At the r2SCAN+rVV10 level, trigonal La₂O₃ (0001) deposited on Be₂C (111) shows an ideal work of separation of 1.19 J/m², a d_min (film–substrate) of 1.62 Å and a potential step due to the interface dipole of -1.36 eV.